Relaxed structures from a DFT study of N on S's site next to N on S's site in MoS2 (P63/mmc); 2H polytype, at the measured lattice

They can include metastable forms, forms that only their symmetry keeps from distorting, and reference structures, such as a clean host or a free molecule. Many lattices were held, and may come from another functional. Learned potentials proposed many of the starting structures, and made any amorphous part.

A supercell with the defect (24 Mo, 2 N and 46 S atoms), relaxed in r2SCAN:
72
Lattice="0 10.9777 0 9.507 -5.4889 0 -3.169 0 -12.324" pbc="T T T"
S 6.323 -1.82 -10.813
S -1.613 0.919 -10.785
S 1.566 0.886 -10.813
S 4.757 0.886 -10.813
S -0.007 3.649 -10.806
S 3.161 3.625 -10.782
S 6.329 3.65 -10.806
S -1.572 6.408 -10.786
S 1.596 6.394 -10.814
S 4.725 6.396 -10.814
S -0.001 9.158 -10.813
N 3.161 -1.84 -10.005
Mo 6.295 -3.649 -9.243
Mo 1.527 -0.899 -9.243
Mo 4.795 -0.898 -9.244
Mo -0.009 1.83 -9.243
Mo 3.16 1.779 -9.243
Mo 6.33 1.83 -9.243
Mo -1.581 4.563 -9.243
Mo 1.566 4.559 -9.243
Mo 4.755 4.56 -9.243
Mo 0.025 7.328 -9.243
Mo 3.16 7.254 -9.243
Mo -1.606 10.051 -9.243
N 3.161 -1.84 -8.483
S 6.322 -1.82 -7.673
S -1.613 0.919 -7.701
S 1.566 0.885 -7.673
S 4.756 0.885 -7.673
S -0.007 3.649 -7.68
S 3.161 3.624 -7.704
S 6.329 3.649 -7.68
S -1.572 6.408 -7.7
S 1.596 6.394 -7.673
S 4.724 6.395 -7.673
S -0.001 9.157 -7.673
S 6.333 -3.657 -4.636
S 1.585 -0.914 -4.635
S 4.744 -0.913 -4.637
S 7.92 -0.91 -4.636
S -0.005 1.833 -4.633
S 3.165 1.831 -4.634
S 6.335 1.831 -4.633
S 1.581 4.577 -4.633
S 4.749 4.577 -4.634
S 7.918 4.578 -4.634
S -0.002 7.322 -4.634
S 3.166 7.327 -4.634
Mo 7.917 -4.57 -3.08
Mo 3.167 -1.826 -3.075
Mo 6.334 -1.826 -3.087
Mo 1.58 0.917 -3.081
Mo 4.75 0.916 -3.081
Mo 7.921 0.917 -3.08
Mo -0.004 3.663 -3.079
Mo 3.166 3.661 -3.08
Mo 6.335 3.661 -3.081
Mo 1.583 6.408 -3.081
Mo 4.75 6.408 -3.081
Mo -0.002 9.152 -3.082
S 6.334 -3.651 -1.527
S 1.579 -0.911 -1.526
S 4.756 -0.914 -1.525
S 7.915 -0.914 -1.527
S -0.005 1.833 -1.527
S 3.164 1.831 -1.528
S 6.335 1.831 -1.527
S 1.581 4.577 -1.527
S 4.75 4.576 -1.528
S 7.918 4.576 -1.528
S -0.003 7.321 -1.528
S 3.167 7.321 -1.525

A supercell with the defect (24 Mo, 2 N and 46 S atoms), relaxed in HSE06:
72
Lattice="0 10.9777 0 9.507 -5.4889 0 -3.169 0 -12.324" pbc="T T T"
S 6.327 -1.818 -10.798
S -1.614 0.921 -10.77
S 1.564 0.887 -10.798
S 4.761 0.887 -10.798
S -0.006 3.649 -10.792
S 3.163 3.622 -10.767
S 6.33 3.65 -10.792
S -1.568 6.41 -10.77
S 1.599 6.391 -10.799
S 4.725 6.392 -10.799
S -0.002 9.16 -10.798
N 3.162 -1.839 -9.989
Mo 6.294 -3.648 -9.245
Mo 1.531 -0.9 -9.245
Mo 4.793 -0.9 -9.245
Mo -0.01 1.831 -9.244
Mo 3.162 1.776 -9.245
Mo 6.334 1.832 -9.245
Mo -1.577 4.565 -9.245
Mo 1.568 4.557 -9.245
Mo 4.756 4.558 -9.245
Mo 0.029 7.33 -9.245
Mo 3.161 7.258 -9.245
Mo -1.606 10.053 -9.245
N 3.163 -1.84 -8.501
S 6.326 -1.818 -7.692
S -1.614 0.92 -7.719
S 1.564 0.886 -7.691
S 4.761 0.886 -7.691
S -0.006 3.649 -7.697
S 3.163 3.621 -7.722
S 6.33 3.65 -7.697
S -1.568 6.409 -7.719
S 1.599 6.39 -7.691
S 4.725 6.391 -7.691
S -0.002 9.16 -7.692
S 6.331 -3.657 -4.618
S 1.583 -0.914 -4.617
S 4.744 -0.913 -4.618
S 7.919 -0.911 -4.618
S -0.007 1.833 -4.615
S 3.164 1.831 -4.617
S 6.334 1.831 -4.616
S 1.58 4.577 -4.615
S 4.747 4.576 -4.616
S 7.917 4.578 -4.616
S -0.003 7.322 -4.617
S 3.164 7.326 -4.616
Mo 7.916 -4.57 -3.079
Mo 3.165 -1.826 -3.074
Mo 6.333 -1.826 -3.084
Mo 1.579 0.917 -3.08
Mo 4.749 0.916 -3.079
Mo 7.919 0.917 -3.079
Mo -0.006 3.663 -3.078
Mo 3.164 3.661 -3.079
Mo 6.333 3.661 -3.08
Mo 1.582 6.407 -3.079
Mo 4.749 6.407 -3.079
Mo -0.004 9.152 -3.08
S 6.332 -3.652 -1.542
S 1.578 -0.911 -1.541
S 4.753 -0.913 -1.54
S 7.914 -0.914 -1.542
S -0.007 1.833 -1.542
S 3.163 1.831 -1.543
S 6.333 1.831 -1.542
S 1.58 4.577 -1.542
S 4.749 4.576 -1.543
S 7.916 4.576 -1.543
S -0.004 7.322 -1.543
S 3.165 7.321 -1.54

A supercell with the defect (24 Mo, 2 N and 46 S atoms), relaxed in PBEsol:
72
Lattice="0 10.9777 0 9.507 -5.4889 0 -3.169 0 -12.324" pbc="T T T"
S 6.33 -1.822 -10.81
S -1.615 0.917 -10.782
S 1.56 0.888 -10.81
S 4.761 0.888 -10.81
S -0.008 3.646 -10.805
S 3.16 3.619 -10.779
S 6.328 3.646 -10.806
S -1.572 6.405 -10.782
S 1.593 6.383 -10.811
S 4.727 6.385 -10.811
S -0.01 9.156 -10.81
N 3.16 -1.843 -9.995
Mo 6.294 -3.653 -9.244
Mo 1.521 -0.9 -9.244
Mo 4.799 -0.899 -9.244
Mo -0.012 1.829 -9.243
Mo 3.159 1.774 -9.243
Mo 6.331 1.83 -9.243
Mo -1.578 4.56 -9.244
Mo 1.564 4.553 -9.244
Mo 4.755 4.554 -9.244
Mo 3.159 7.245 -9.244
Mo 0.025 7.325 -9.244
Mo -1.61 10.048 -9.244
N 3.161 -1.844 -8.493
S 6.329 -1.822 -7.677
S -1.615 0.916 -7.705
S 1.56 0.887 -7.677
S 4.761 0.887 -7.677
S -0.008 3.645 -7.682
S 3.161 3.619 -7.708
S 6.328 3.646 -7.682
S -1.572 6.405 -7.704
S 1.593 6.383 -7.676
S 4.726 6.385 -7.676
S -0.009 9.155 -7.677
S 6.333 -3.654 -4.634
S 1.584 -0.909 -4.628
S 4.746 -0.908 -4.631
S 7.921 -0.907 -4.633
S -0.004 1.836 -4.63
S 3.165 1.835 -4.63
S 6.335 1.835 -4.63
S 1.583 4.581 -4.629
S 4.749 4.58 -4.63
S 7.919 4.581 -4.631
S 0 7.327 -4.631
S 3.166 7.328 -4.628
Mo 7.918 -4.567 -3.081
Mo 3.167 -1.822 -3.074
Mo 6.335 -1.823 -3.087
Mo 1.581 0.921 -3.08
Mo 4.751 0.92 -3.08
Mo 7.922 0.921 -3.082
Mo -0.003 3.666 -3.08
Mo 3.166 3.665 -3.08
Mo 6.335 3.665 -3.081
Mo 1.584 6.411 -3.079
Mo 4.751 6.411 -3.08
Mo -0.002 9.155 -3.08
S 6.335 -3.65 -1.532
S 1.58 -0.907 -1.528
S 4.755 -0.909 -1.53
S 7.917 -0.909 -1.533
S -0.006 1.837 -1.53
S 3.165 1.835 -1.53
S 6.336 1.834 -1.531
S 1.581 4.58 -1.53
S 4.751 4.579 -1.531
S 7.918 4.58 -1.531
S -0.003 7.325 -1.531
S 3.168 7.324 -1.526

A supercell with the defect (24 Mo, 2 N and 46 S atoms), relaxed in RPBE:
72
Lattice="0 10.9777 0 9.507 -5.4889 0 -3.169 0 -12.324" pbc="T T T"
S 6.326 -1.823 -10.827
S -1.612 0.916 -10.798
S 1.565 0.885 -10.826
S 4.759 0.886 -10.826
S -0.007 3.646 -10.82
S 3.161 3.623 -10.794
S 6.329 3.647 -10.82
S -1.572 6.405 -10.798
S 1.595 6.389 -10.827
S 4.727 6.39 -10.828
S -0.004 9.155 -10.826
N 3.162 -1.842 -10.015
Mo 6.297 -3.653 -9.243
Mo 1.523 -0.899 -9.243
Mo 4.799 -0.899 -9.244
Mo -0.009 1.828 -9.243
Mo 3.16 1.777 -9.243
Mo 6.33 1.829 -9.243
Mo -1.579 4.56 -9.243
Mo 1.565 4.555 -9.243
Mo 4.756 4.557 -9.243
Mo 3.16 7.246 -9.244
Mo 0.024 7.325 -9.243
Mo -1.607 10.048 -9.243
N 3.162 -1.843 -8.473
S 6.326 -1.823 -7.66
S -1.612 0.916 -7.688
S 1.565 0.885 -7.66
S 4.758 0.885 -7.66
S -0.007 3.646 -7.667
S 3.162 3.622 -7.692
S 6.329 3.647 -7.666
S -1.572 6.405 -7.688
S 1.595 6.388 -7.659
S 4.727 6.39 -7.66
S -0.004 9.155 -7.66
S 1.585 -0.911 -4.65
S 4.744 -0.911 -4.651
S 6.332 -3.653 -4.648
S 7.92 -0.908 -4.647
S -0.006 1.836 -4.645
S 3.165 1.834 -4.647
S 6.335 1.834 -4.645
S 1.58 4.579 -4.645
S 4.749 4.58 -4.646
S 7.917 4.581 -4.647
S -0.002 7.325 -4.648
S 3.166 7.33 -4.649
Mo 7.916 -4.567 -3.079
Mo 3.167 -1.823 -3.076
Mo 6.333 -1.823 -3.085
Mo 1.58 0.92 -3.082
Mo 4.75 0.918 -3.081
Mo 7.92 0.92 -3.08
Mo -0.005 3.666 -3.078
Mo 3.165 3.664 -3.081
Mo 6.334 3.664 -3.081
Mo 1.583 6.411 -3.081
Mo 4.75 6.411 -3.08
Mo -0.002 9.155 -3.083
S 6.333 -3.648 -1.512
S 1.579 -0.908 -1.515
S 4.755 -0.912 -1.511
S 7.913 -0.912 -1.511
S -0.006 1.835 -1.514
S 3.164 1.833 -1.516
S 6.334 1.833 -1.514
S 1.581 4.58 -1.515
S 4.75 4.579 -1.515
S 7.918 4.578 -1.516
S -0.002 7.325 -1.516
S 3.167 7.324 -1.512
